{"compound": "NbIr2Ga", "space_group": "I4/mmm, no. 139", "method": "r2SCAN", "formation energy from the elements [eV atom⁻¹]": -0.61}
{"compound": "Sb2Se2ICl", "space_group": "C2/m", "method": "LDA", "formation energy from the elements [eV atom⁻¹]": -0.60}
{"compound": "AlSnSe3", "space_group": "P-31m", "method": "LDA", "formation energy from the elements [eV atom⁻¹]": -0.49}
{"compound": "VCo", "space_group": "Cmmm", "method": "PBEsol", "formation energy from the elements [eV atom⁻¹]": -0.16}
{"compound": "Mg3CdSSeTe2", "space_group": "Cm, no. 8", "method": "r2SCAN", "formation energy from the elements [eV atom⁻¹]": -1.12}
{"compound": "A15 Mo3Ge", "space_group": "Pm-3n, no. 223", "method": "SCAN", "formation energy from the elements [eV atom⁻¹]": -0.19, "experiment": "formation enthalpy -21 kJ/mol"}
{"compound": "MnMoN2", "space_group": "P63/mmc", "method": "HSE06", "remark": "not the ground state", "formation energy from the elements [eV atom⁻¹]": -0.54}
{"compound": "HfRhPdZn", "space_group": "I-4m2, no. 119", "method": "SCAN", "formation energy from the elements [eV atom⁻¹]": -0.84}
{"compound": "In5Sn", "space_group": "C2/m", "method": "BEEF-vdW", "remark": "doubtful: it includes the strain energy of another functional's geometry", "formation energy from the elements [eV atom⁻¹]": 0.05}
{"compound": "In2Al2PSb3", "space_group": "Pmm2, no. 25", "method": "PBEsol+D3(BJ)+SOC", "formation energy from the elements [eV atom⁻¹]": -0.06}
{"compound": "VMoN", "space_group": "P31m, no. 157", "method": "HSE06", "remark": "doubtful: it includes the strain energy of another functional's geometry", "formation energy from the elements [eV atom⁻¹]": -0.66}
{"compound": "Ru2GeGa", "space_group": "P4/mmm, no. 123", "method": "LDA", "formation energy from the elements [eV atom⁻¹]": -0.28}
{"compound": "ScSbTi4O11", "space_group": "Cm, no. 8", "method": "optPBE-vdW", "formation energy from the elements [eV atom⁻¹]": -3.03}
{"compound": "Si5C2Ge3", "space_group": "R3m, no. 160", "method": "optPBE-vdW", "formation energy from the elements [eV atom⁻¹]": 0.35}
{"compound": "Li4IrO4", "space_group": "C2/m, no. 12", "method": "HSE06", "remark": "not the ground state", "formation energy from the elements [eV atom⁻¹]": -1.45}
{"compound": "Mg4Sc4ZnCu", "space_group": "Cmmm", "method": "LDA", "remark": "doubtful: it includes the strain energy of another functional's geometry", "formation energy from the elements [eV atom⁻¹]": -0.12}
{"compound": "Cd2GaBiO6", "space_group": "R3, no. 146", "method": "PBEsol", "formation energy from the elements [eV atom⁻¹]": -1.21}
{"compound": "Sc3C2", "space_group": "P-3m1, no. 164", "method": "TM", "formation energy from the elements [eV atom⁻¹]": -0.50}
{"compound": "HfPtSi", "space_group": "Pnma", "method": "PBEsol", "formation energy from the elements [eV atom⁻¹]": -1.18}
{"compound": "Ge2BiSbSe5", "space_group": "R3m, no. 160", "method": "rVV10", "formation energy from the elements [eV atom⁻¹]": -0.27}
{"compound": "ZrAgPdAu", "space_group": "Pmmm, no. 47", "method": "PBEsol", "formation energy from the elements [eV atom⁻¹]": -0.30}
{"compound": "NbTiC", "space_group": "P4/nmm", "method": "HSE06", "remark": "doubtful: it includes the strain energy of another functional's geometry", "formation energy from the elements [eV atom⁻¹]": -0.60}
{"compound": "Na2LaSbTe4", "space_group": "P2/m, no. 10", "method": "PBEsol", "formation energy from the elements [eV atom⁻¹]": -0.88}
{"compound": "BeZnGeTe4", "space_group": "I-4, no. 82", "method": "HSE06", "formation energy from the elements [eV atom⁻¹]": -0.32}